First-principles data

[optB88-vdW//r²SCAN+rVV10] a-Al₂O₃ with an OH site density of 7.2 sites/nm², reaction O-H* + MoF6 → O-MoF5* + HF at a full inhibitor layer of bis(dimethylamino)dimethylsilane (bound by SiMe2(NMe2)2 + H* → SiC4H12N* + C2H7N; 1.8 per nm²), less one molecule per cell,, A = 1.11 nm² per cell (remark: not checked against measurements; one patch of a glass that a learned potential made; the slab has a lower form): change in transition-state energy on inhibition, inhibited minus uninhibited, most favourable site on each surface = -0.07 eV
[r²SCAN+rVV10] clean Cu(111), reaction Ru(tmm)(CO)3 → Ru(tmm)(CO)2* + CO* (Ru(tmm)(CO)3 = tricarbonyl(trimethylenemethane)ruthenium) at a full inhibitor layer of 2,2,6,6-tetramethyl-3,5-heptanedione (enol) (bound by Hthd → C11H19O2* + ½ H2; 1.3 per nm²), less one molecule per cell,, A = 1.48 nm² per cell (remark: not checked against measurements; an unconfirmed saddle; the inhibitors move aside, over an unknown barrier): change in transition-state energy on inhibition, inhibited minus uninhibited, most favourable site on each surface = -0.21 eV